First-principles data

Calculations on the reaction Al(C2H5)2(EtCp)* → Al(C2H5)2* + (EtCp)* on Al/Ir-terminated IrAl(110) with rev-vdW-DF2 (remark: this method puts whole depositions too far uphill) yield an energy of reaction with all species adsorbed separately of 0.12 eV.

Calculations on the reaction Ru(CH2CHCHCH2)(PhEt)* → Ru(CH2CHCHCH2)* + PhEt* on Ru(0001) (PhEt: ethylbenzene) with rev-vdW-DF2 (remark: this method puts whole depositions too far uphill) yield an energy of reaction with all species adsorbed separately of -1.02 eV.

Calculations on the reaction O-H* + SiH4 → O-SiH3* + H2 on amorphous HfO2 surface with an OH density of 6.7 nm⁻² (1.19 nm² supercell) with optB88-vdW//r2SCAN+rVV10 (remark: not checked against measurements; one patch of a glass that a learned potential made) yield a reaction energy before product desorption, relative to the separated reactants of -0.65 eV, an E(separated products) − E(separated reactants) of -0.55 eV and an energy required to desorb the gaseous product of 0.10 eV.

Calculations on the reaction cyclo[CH2CH2CH2CH2CH]* → cyclo[CH2CH2CH2CHCH]* + H* on N/Ti-terminated TiN(100) with RPBE//rev-vdW-DF2 (remark: not checked against measurements) yield an energy of reaction with all species adsorbed separately of 0.58 eV.

With HSE06-D3(BJ)//r2SCAN+rVV10, we obtain for the etch step (*N)3SiF + COF2(g) → (*N)2SiF2 + *N(COF) (COF2 breaking the Si-N back bond) on amorphous Si3N4 surface bearing 4.3 fluorine atoms and 4.3 NH groups per square nanometer (Si site, starting coordination 1 F (1.58 Å) + 3 N (1.73, 1.77, 1.80 Å), rupture of the 1.77 Å bond, lateral cell area 1.16 nm²) (remark: not checked against measurements; its edge-sharing tetrahedra may be unusually reactive; one patch of a glass that a learned potential made; one site of one small amorphous model; the surface is metastable, as it has a lower form) a reaction energy from separated reactants to product of -1.20 eV.

Calculations on SiH2OCH(CH2N(CH3)2)(CH3)(ad) → dmap(ad) + SiH2(ad) on the Ni/Si termination of NiSi(111) (dmap: 1-dimethylamino-2-propoxide) with rev-vdW-DF2 (remark: not checked against measurements) yield an energy of reaction with all species adsorbed separately of -0.47 eV.

Calculations on the reaction SiH2(g) → SiH2* (addition to dangling bonds; the Si atom bridges the two sites) at two bonded surface atoms (bare Ge and bare Ge) on otherwise hydrogen-covered silicon (110) surface (1.25 nm² surface cell) with HSE06-D3(BJ)//r2SCAN+rVV10 with a CCSD(T) cluster correction (remark: not checked against measurements; a structure isn't fully relaxed) yield a reaction energy relative to the separated reactants of -2.84 eV.

Calculations on splitting of chemisorbed CH3C(CH)NH2 into adsorbed CH3C(CH)NH and a hydrogen adatom on Si-terminated CoSi2(111) with r2SCAN+rVV10//rev-vdW-DF2 (remark: not checked against measurements) yield an energy of reaction with all species adsorbed separately of -0.74 eV.

Calculations on Rh(CF3C(O)CC(CF3)O)* → Rh* + CF3C(O)CC(CF3)O* on Rh(211) with r2SCAN+rVV10//rev-vdW-DF2 (remark: this method puts whole depositions too far uphill; the slab's lower magnetic state isn't used) yield an energy of reaction with all species adsorbed separately of 0.06 eV.

Calculations on the reaction O-H* + Ru(tmm)(CO)3 → O-Ru(CO)3(tmm·H)* (Ru(tmm)(CO)3 = tricarbonyl(trimethylenemethane)ruthenium) at a full inhibitor layer of butanethiol (bound by BuSH + OH* → C4H9S* + H2O; 3.0 per nm²), less one molecule per cell, on hydroxylated ZrO2(-111) in the monoclinic phase, with 4.5 bridging OH/nm² (1.33 nm² supercell) with ωB97M-V//r2SCAN+rVV10 (remark: not checked against measurements; other bonds change too) yield a reaction energy before product desorption, relative to the separated reactants of -0.32 eV.

Calculations on H loss from cyclo[CH2CH2CH2CH2CH2CH2CHCH]* to the surface, giving cyclo[CH2CH2CH2CHCH2CH2CHCH]* + H*, on Cu(111) with rev-vdW-DF2 (remark: not checked against measurements) yield an energy of reaction with all species adsorbed separately of 1.14 eV.

Calculations on the elementary step SiH3SiH2* → SiH3* + SiH2* on CoSi(100) with mixed Co/Si termination with rev-vdW-DF2 (remark: not checked against measurements) yield an energy of reaction with all species adsorbed separately of 0.28 eV.

With r2SCAN+rVV10//rev-vdW-DF2, we obtain for the reaction Zr(N(CH3)2)* → Zr(CH3NCH2)* + H* on Si-terminated ZrSi2(021) (axes c < a < b) (remark: this method puts whole depositions too far uphill) an energy of reaction with all species adsorbed separately of 0.19 eV.

Calculations on C2H5* -> C2H4* + H* on γ-TiAl(110) with Al termination with RPBE//rev-vdW-DF2 (remark: not checked against measurements) yield an energy of reaction with all species adsorbed separately of 0.82 eV.

With r2SCAN+rVV10//rev-vdW-DF2, we obtain for splitting of chemisorbed CH3CH into adsorbed CH2CH and a hydrogen adatom on Al-terminated Al3Ti(110) (remark: not checked against measurements) an energy of reaction with all species adsorbed separately of 0.40 eV.

Calculations on decomposition of surface-bound SiClCH3 to CH3* and SiCl* on Ru/Si-terminated CsCl-type RuSi (110) with rev-vdW-DF2 (remark: not checked against measurements) yield an energy of reaction with all species adsorbed separately of 0.74 eV.

Calculations on the etch step F2(g) → 2 F (each on 1 Ge) (F2 breaking its F-F bond) on bare Ge(100), with buckled dimers (p(2×2)) (1.28 nm² cell) with r2SCAN+rVV10 (remark: not checked against measurements) yield a reaction energy from separated reactants to product of -7.59 eV.

With rev-vdW-DF2, we obtain for the reaction CH3C(C)CH2* → CH3C(C)CH* + H* on Si-terminated TaSi2(10-12) (remark: not checked against measurements; the surface itself rearranges) an energy of reaction with all species adsorbed separately of -0.38 eV.

Calculations on NH* → H* + N* on Al/Sc-terminated Al3Sc(111) with optB88-vdW//rev-vdW-DF2 (remark: not checked against measurements) yield an energy of reaction with all species adsorbed separately of 0.32 eV.

Calculations on the elementary step CHOH* → COH* + H* on the Si-terminated (011) surface of PtSi (axes b < a < c) with r2SCAN+rVV10//rev-vdW-DF2 (remark: not checked against measurements; the surface itself rearranges) yield an energy of reaction with all species adsorbed separately of 0.26 eV.

Calculations on the reaction Cl* + H* → HCl(g) (recombinative desorption) at neighbouring atoms of two dimers in one row (Si-Cl and Si-H) on otherwise clean Si(001)-2×1 with one Sb atom at the other end of the first atom's dimer (2.36 nm² surface cell) with rev-vdW-DF2//r2SCAN+rVV10 (remark: not checked against measurements) yield a reaction energy including product desorption of 2.73 eV, a ΔE_rxn (adsorbed products, before desorption) of 2.46 eV and an energy of desorption of the gaseous product of 0.27 eV.

With r2SCAN+rVV10//rev-vdW-DF2, we obtain for the breakup of surface-bound CH3CNCH3 into an adsorbed CH3NCCH2 fragment and one hydrogen adatom on the scandium/silicon-terminated (010) face of ScSi (c the shortest axis, b the longest) (remark: not checked against measurements; the program warned about an electronic state) an energy of reaction with all species adsorbed separately of -0.33 eV.

With rev-vdW-DF2//r2SCAN+rVV10, we obtain for the reaction MoO2Cl2 → MoOCl2* + O* at a full inhibitor layer of 1-hexyne (bound by BuCCH → C6H9* + ½ H2; 5.9 per nm²), less one molecule per cell, on bare Mo(110) slab (1.54 nm² supercell) (remark: not checked against measurements; other bonds change too) a reaction energy before product desorption, relative to the separated reactants of -3.20 eV.

Calculations on the reaction N-H* + HfCp(NMe2)3 → N-Hf(NMe2)3* + CpH (HfCp(NMe2)3 = (cyclopentadienyl)tris(dimethylamido)hafnium) on AlN(0001) with θ(NH2) = 0.75 and θ(NH3) = 0.25 per top-layer Al atom (1.00 nm² supercell) with rev-vdW-DF2//r2SCAN+rVV10 (remark: not checked against measurements; other bonds change too; the gaseous product is hardly bound there; the polar slab has an unscreened field) yield a reaction energy before product desorption, relative to the separated reactants of 0.85 eV.